| Formula | Space group | System | Method | Remark | Result |
|---|---|---|---|---|---|
| thorium(IV) phosphide | I-43d, no. 220 | n-type conduction | r2SCAN+SOC | The undoped crystal's own electrons and holes change the coefficient by 10 μV/K or more up to 10¹⁹ per cm³ at 600 K and up to 10¹⁹ at 900 K, and the second set's often at heavier doping and lower temperature too. Those values hang on the gap, and on giving electrons and holes the same relaxation time. r2SCAN usually makes a gap too narrow. HSE06 gives these bands a gap of 0.55 eV | S (900 K, doping 1e+18 cm⁻³) -80 μV/K; S (900 K, doping 1e+19 cm⁻³) -159 μV/K; S (900 K, doping 1e+20 cm⁻³) -188 μV/K; S (900 K, doping 1e+21 cm⁻³) -96 μV/K |
| MgCdSi2As4 | I-4, no. 82 | holes | HSE06+SOC | - | S (900 K, doping 1e+18 cm⁻³) 688 μV/K; S (900 K, doping 1e+19 cm⁻³) 491 μV/K; S (900 K, doping 1e+20 cm⁻³) 305 μV/K; S (900 K, doping 1e+21 cm⁻³) 146 μV/K |
| Cu2SiSe3 | Cmc2_1, no. 36 | holes | r2SCAN+SOC | The undoped crystal's own electrons and holes change the coefficient by 10 μV/K or more up to 10¹⁸ per cm³ at 900 K, and the second set's often at heavier doping and lower temperature too. Those values hang on the gap, and on giving electrons and holes the same relaxation time. r2SCAN usually makes a gap too narrow. HSE06 gives these bands a gap of 1.68 eV | S (900 K, doping 1e+18 cm⁻³) 342 μV/K; S (900 K, doping 1e+19 cm⁻³) 532 μV/K; S (900 K, doping 1e+20 cm⁻³) 344 μV/K; S (900 K, doping 1e+21 cm⁻³) 167 μV/K |
| lead diselenide | Pa-3, no. 205 | holes | HSE06+SOC | - | S (900 K, doping 1e+18 cm⁻³) 170 μV/K; S (900 K, doping 1e+19 cm⁻³) 267 μV/K; S (900 K, doping 1e+20 cm⁻³) 141 μV/K |
| MgZn3Se4 | P-43m, no. 215 | holes | HSE06+SOC | - | S (900 K, doping 1e+18 cm⁻³) 687 μV/K; S (900 K, doping 1e+19 cm⁻³) 490 μV/K; S (900 K, doping 1e+20 cm⁻³) 297 μV/K; S (900 K, doping 1e+21 cm⁻³) 138 μV/K |
| SrCuSeF | P4/nmm, no. 129 | holes | r2SCAN+SOC | - | S (900 K, doping 1e+18 cm⁻³) 734 μV/K; S (900 K, doping 1e+19 cm⁻³) 536 μV/K; S (900 K, doping 1e+20 cm⁻³) 339 μV/K; S (900 K, doping 1e+21 cm⁻³) 147 μV/K |
| La3Zn3Ge2SbO14 | P321 | electrons | HSE06+SOC | - | S (900 K, doping 1e+18 cm⁻³) -535 μV/K; S (900 K, doping 1e+19 cm⁻³) -338 μV/K; S (900 K, doping 1e+20 cm⁻³) -157 μV/K |
| olivine-type Ca2GeS4 | - | holes | HSE06+SOC | - | S (900 K, doping 1e+18 cm⁻³) 768 μV/K; S (900 K, doping 1e+19 cm⁻³) 569 μV/K; S (900 K, doping 1e+20 cm⁻³) 371 μV/K; S (900 K, doping 1e+21 cm⁻³) 176 μV/K |
| AsSeI | P2_1/c, no. 14 | holes | HSE06+SOC | - | S (900 K, doping 1e+18 cm⁻³) 754 μV/K; S (900 K, doping 1e+19 cm⁻³) 556 μV/K; S (900 K, doping 1e+20 cm⁻³) 357 μV/K; S (900 K, doping 1e+21 cm⁻³) 160 μV/K |
| MgHfWO6 | P42nm | electrons | HSE06+SOC | - | S (900 K, doping 1e+18 cm⁻³) -779 μV/K; S (900 K, doping 1e+19 cm⁻³) -581 μV/K; S (900 K, doping 1e+20 cm⁻³) -383 μV/K; S (900 K, doping 1e+21 cm⁻³) -187 μV/K |
| La2GaAlO6 | C2/m, no. 12 | n-type conduction | HSE06+SOC | - | S (900 K, doping 1e+18 cm⁻³) -564 μV/K; S (900 K, doping 1e+19 cm⁻³) -366 μV/K; S (900 K, doping 1e+20 cm⁻³) -181 μV/K |
| selenium | C222_1, no. 20 | holes | r2SCAN+SOC | - | S (900 K, doping 1e+18 cm⁻³) 774 μV/K; S (900 K, doping 1e+19 cm⁻³) 582 μV/K; S (900 K, doping 1e+20 cm⁻³) 386 μV/K; S (900 K, doping 1e+21 cm⁻³) 202 μV/K |
| Sr2CaAl2As4 | C2/m, no. 12 | n-type conduction | HSE06+SOC | - | S (900 K, doping 1e+18 cm⁻³) -417 μV/K; S (900 K, doping 1e+19 cm⁻³) -365 μV/K; S (900 K, doping 1e+20 cm⁻³) -189 μV/K; S (900 K, doping 1e+21 cm⁻³) -73 μV/K |
| Zn3TeS2 | Cc | electrons | r2SCAN+SOC | - | S (900 K, doping 1e+18 cm⁻³) -411 μV/K; S (900 K, doping 1e+19 cm⁻³) -222 μV/K; S (900 K, doping 1e+20 cm⁻³) -81 μV/K |
| LiGaAs2O7 | C2, no. 5 | n-type conduction | r2SCAN+SOC | - | S (900 K, doping 1e+18 cm⁻³) -517 μV/K; S (900 K, doping 1e+19 cm⁻³) -321 μV/K; S (900 K, doping 1e+20 cm⁻³) -143 μV/K |
| Ga2SbS4 | P4/nnc | holes | HSE06+SOC | - | S (900 K, doping 1e+18 cm⁻³) 761 μV/K; S (900 K, doping 1e+19 cm⁻³) 563 μV/K; S (900 K, doping 1e+20 cm⁻³) 365 μV/K; S (900 K, doping 1e+21 cm⁻³) 170 μV/K |
| Th(NO3)2(OH)2·2H2O | C2/c, no. 15 | n-type conduction | r2SCAN+SOC | The electrons are so heavy that they may hop rather than move in bands, which the calculation assumes | S (900 K, doping 1e+18 cm⁻³) -783 μV/K; S (900 K, doping 1e+19 cm⁻³) -584 μV/K; S (900 K, doping 1e+20 cm⁻³) -386 μV/K; S (900 K, doping 1e+21 cm⁻³) -187 μV/K |
| magnesium metasilicate | Pbca, no. 61 | holes | r2SCAN+SOC | The holes are so heavy that they may hop rather than move in bands, which the calculation assumes | S (900 K, doping 1e+18 cm⁻³) 798 μV/K; S (900 K, doping 1e+19 cm⁻³) 600 μV/K; S (900 K, doping 1e+20 cm⁻³) 401 μV/K; S (900 K, doping 1e+21 cm⁻³) 200 μV/K |
| ScInO3 | Pnma, no. 62 | holes | r2SCAN+SOC | - | S (900 K, doping 1e+18 cm⁻³) 769 μV/K; S (900 K, doping 1e+19 cm⁻³) 570 μV/K; S (900 K, doping 1e+20 cm⁻³) 374 μV/K; S (900 K, doping 1e+21 cm⁻³) 194 μV/K |
| BiGa2S4 | P4/nnc, no. 126 | holes | HSE06+SOC | - | S (900 K, doping 1e+18 cm⁻³) 766 μV/K; S (900 K, doping 1e+19 cm⁻³) 568 μV/K; S (900 K, doping 1e+20 cm⁻³) 370 μV/K; S (900 K, doping 1e+21 cm⁻³) 174 μV/K |
| NiPt2Se6 | C2/m, no. 12 | holes | r2SCAN+SOC | The undoped crystal's own electrons and holes change the coefficient by 10 μV/K or more up to 10²⁰ per cm³ at 300 K, up to 10²⁰ at 600 K and up to 10²¹ at 900 K, and the second set's often at heavier doping and lower temperature too. Those values, of which some even have their sign reversed, hang on the overlap, and on giving electrons and holes the same relaxation time. r2SCAN can close a real gap. HSE06 gives these bands a gap of 0.11 eV | S (900 K, doping 1e+18 cm⁻³) -59 μV/K; S (900 K, doping 1e+19 cm⁻³) -58 μV/K; S (900 K, doping 1e+20 cm⁻³) -46 μV/K; S (900 K, doping 1e+21 cm⁻³) 53 μV/K |
| PrRh3C | Pm-3m | holes | r2SCAN+SOC | The undoped crystal's own electrons and holes change the coefficient by 10 μV/K or more up to 10²¹ per cm³ at 300 K, up to 10²¹ at 600 K and up to 10²¹ at 900 K, and the second set's often at heavier doping and lower temperature too. Those values, of which some even have their sign reversed, hang on the overlap, and on giving electrons and holes the same relaxation time. r2SCAN can close a real gap. In the DFT code and without spin-orbit coupling, HSE06 gives these bands no gap | S (900 K, doping 1e+18 cm⁻³) -13 μV/K; S (900 K, doping 1e+19 cm⁻³) -13 μV/K; S (900 K, doping 1e+20 cm⁻³) -12 μV/K; S (900 K, doping 1e+21 cm⁻³) -1 μV/K |
| CuNbN2 | R-3m | electrons | HSE06+SOC | - | S (900 K, doping 1e+18 cm⁻³) -670 μV/K; S (900 K, doping 1e+19 cm⁻³) -484 μV/K; S (900 K, doping 1e+20 cm⁻³) -292 μV/K; S (900 K, doping 1e+21 cm⁻³) -137 μV/K |
| BaPbSi2O6 | Cmcm, no. 63 | holes | HSE06+SOC | - | S (900 K, doping 1e+18 cm⁻³) 824 μV/K; S (900 K, doping 1e+19 cm⁻³) 626 μV/K; S (900 K, doping 1e+20 cm⁻³) 427 μV/K; S (900 K, doping 1e+21 cm⁻³) 228 μV/K |
| Zn2Sn2SbAs3 | C2, no. 5 | n-type conduction | HSE06+SOC | - | S (900 K, doping 1e+18 cm⁻³) -274 μV/K; S (900 K, doping 1e+19 cm⁻³) -191 μV/K; S (900 K, doping 1e+20 cm⁻³) -142 μV/K |
| Zn2SiS4 | I-42m | holes | r2SCAN+SOC | - | S (900 K, doping 1e+18 cm⁻³) 785 μV/K; S (900 K, doping 1e+19 cm⁻³) 586 μV/K; S (900 K, doping 1e+20 cm⁻³) 390 μV/K; S (900 K, doping 1e+21 cm⁻³) 206 μV/K |
| La(CN2)F | Cmcm, no. 63 | holes | HSE06+SOC | - | S (900 K, doping 1e+18 cm⁻³) 639 μV/K; S (900 K, doping 1e+19 cm⁻³) 441 μV/K; S (900 K, doping 1e+20 cm⁻³) 249 μV/K; S (900 K, doping 1e+21 cm⁻³) 96 μV/K |
| BaZrTeO6 | P-31c | electrons | r2SCAN+SOC | - | S (900 K, doping 1e+18 cm⁻³) -661 μV/K; S (900 K, doping 1e+19 cm⁻³) -463 μV/K; S (900 K, doping 1e+20 cm⁻³) -269 μV/K; S (900 K, doping 1e+21 cm⁻³) -93 μV/K |
| MgSnAsP | I2_12_12_1, no. 24 | holes | r2SCAN+SOC | - | S (900 K, doping 1e+18 cm⁻³) 706 μV/K; S (900 K, doping 1e+19 cm⁻³) 508 μV/K; S (900 K, doping 1e+20 cm⁻³) 315 μV/K; S (900 K, doping 1e+21 cm⁻³) 145 μV/K |
| Ca4Se3S | P4/mmm | electrons | HSE06+SOC | - | S (900 K, doping 1e+18 cm⁻³) -632 μV/K; S (900 K, doping 1e+19 cm⁻³) -434 μV/K; S (900 K, doping 1e+20 cm⁻³) -241 μV/K; S (900 K, doping 1e+21 cm⁻³) -86 μV/K |
| cadmium(II) oxide | P6_3mc, no. 186 | n-type conduction | HSE06+SOC | - | S (900 K, doping 1e+18 cm⁻³) -408 μV/K; S (900 K, doping 1e+19 cm⁻³) -222 μV/K; S (900 K, doping 1e+20 cm⁻³) -84 μV/K |
| Sc2HfS5 | Cmcm, no. 63 | n-type conduction | r2SCAN+SOC | - | S (900 K, doping 1e+18 cm⁻³) -742 μV/K; S (900 K, doping 1e+19 cm⁻³) -544 μV/K; S (900 K, doping 1e+20 cm⁻³) -349 μV/K; S (900 K, doping 1e+21 cm⁻³) -172 μV/K |